* clean (010)-oriented NiSi surface (Pnma convention, b shorter than a and c), surface Ni atom (bonded to 3 Si, and to O of the adsorbate; level with the adsorbate-free surface's top heavy atom; one of 2 alike) beside reacted O3 (split into O (on Si) and 2 × O (on Ni and Si)), coverage 0.89 per nm²: r²SCAN ΔSCF on r²SCAN+rVV10 geometries (remark: its lab check passed, but had no case like this; the thin slab distorts; the surface is metastable, as it has a lower form; other products may be lower) Ni 2p3/2 binding energy shift relative to the substrate peak -1.22 eV, Ni 2p3/2 initial-state shift vs. the substrate line -1.03 eV, final-state (screening) contribution to the Ni 2p3/2 binding energy shift from the substrate line -0.19 eV